Computed values

According to r2SCAN meta-GGA, Dy<sub>2</sub>InTe (space group P6<sub>3</sub>/mmc) has a G-modulus of 28 GPa and a Young's modulus (Y) of 72 GPa. At the RPBE level, the (010) face of Ba<sub>6</sub>Rh (space group Pnma) shows an adsorption energy of atomic hydrogen at the GGA-RPBE level of -0.48 eV, a ΔE_CH<sub>3</sub>* (RPBE) of 0.51 eV and a DFT-RPBE adsorption energy of atomic hydrogen minus that of CH<sub>3</sub> of -0.99 eV. At the the RPA on formation and cohesion (on r2SCAN's orbitals) level, ZrMoN (space group P4/nmm) (remark: from hcp Zr) shows a RPA energy of formation ΔE<sub>f</sub> of -1.20 eV atom⁻¹. According to r2SCAN meta-GGA, Li<sub>3</sub>Y<sub>2</sub>Rh<sub>4</sub> (space group P-3m1) has a net magnetic moment μ of 0.00 Bohr magnetons per atom. According to r2SCAN meta-GGA, Ag3PS4 (space group Pmn21) has an electron effective mass of 0.25 m₀. At the r2SCAN+rVV10 level, TiAuAl (space group P6<sub>3</sub>/mmc) shows a B<sub>0</sub> of 142 GPa. At the r2SCAN meta-GGA level, TbPt2In (space group Pnma, orthorhombic) shows a B<sub>0</sub> of 121 GPa. According to HSE06 hybrid DFT, ordered SnTe<sub>0.8</sub>Se<sub>0.2</sub> (space group R-3m) has a calculated energy gap of 0.00 eV.